Simulation summary

compound & system & method & remark & result \\
\hline
amorphous SiO₂ surface bearing 4.1 OH groups per nm² & tris(acetylacetonato)ruthenium adsorbed on a full inhibitor layer of (dimethylamino)trimethylsilane (bound by SiMe3(NMe2) + H* → SiC3H9* + C2H7N; 2.8 per nm²), less one molecule per cell,, 1.45 nm² cell & transition-state theory on HSE06-D3(BJ)//r²SCAN+rVV10 & not checked against measurements; crowded by its periodic images; one patch of a glass that a learned potential made; the slab has a lower form; with estimated vibrations & activation energy of non-dissociative desorption at 250 °C (Arrhenius) 0.84 eV; log10 of the rate constant for non-dissociative desorption in s⁻¹ at 150 °C 9.3; log10 of the rate constant for non-dissociative desorption in s⁻¹ at 250 °C 11.2; log10 of the rate constant for non-dissociative desorption in s⁻¹ at 350 °C 12.5 \\
gaseous AlMeI2 & name: diiodo(methyl)aluminium & binary-encounter-Bethe (BEB) theory on Hartree-Fock orbitals with an ωB97M-V threshold & not checked against measurements & Maxwellian EII rate coefficient at kT_e = 2 eV 7.1e-16 m³/s; Maxwellian EII rate coefficient at kT_e = 3 eV 5.4e-15 m³/s; Maxwellian EII rate coefficient at kT_e = 5 eV 3.1e-14 m³/s; Maxwellian EII rate coefficient at kT_e = 10 eV 1.4e-13 m³/s \\